Computed values

The (0001) surface of Nd5Se2S2 (space group R-3m) was studied in DFT (r2SCAN), where its adsorption energy of intact NH3 (r²SCAN) equals -0.95 eV.

Within DFT (r2SCAN), the GdHg(110) surface (space group Pm-3m, no. 221) is found to have an adsorption energy of intact NH3 (r²SCAN) of -0.92 eV.